r²SCAN gives CaFe2In9 [#191] a volume of 24 A^3/atom.
r²SCAN gives LaAu4In5 [#12] a volume of 25 A^3/atom.